Computed values

Q: What does rMS-RPBEl give for the (110) surface of Hf2NbCN2 (I4mm) (6.7 Å film)?
A: The density of states within about 0.2 eV of the Fermi level is 0.277 states/eV per atom.

Q: What does DFT (LDA) give for the Cd$_2$HgSSe$_2$(1 0 0) surface (I-4m2) (6.4 Å thin film)?
A: The ionization energy is 5.72 eV.

Task: estimate the EAM (force field) result for intermetallic ZrAgAl (Cmcm) (remark: doubtful: it relaxed to a cell whose proportions differ from the given one's by over 8%).
Answer: lowest optical phonon at the zone centre (negative if imaginary) 19.31 cm⁻¹

Q: What does DFT (LDA) give for a neutral Sr monovacancy (next to 2 Ag, 2 Ge and 8 Si) in AgGeSi$_2$Sr$_2$ (Fmmm) (24-atom simulation cell, with respect to the elemental phases) (remark: doubtful: it includes the strain energy of another functional's geometry)?
A: The formation energy is 3.94 eV.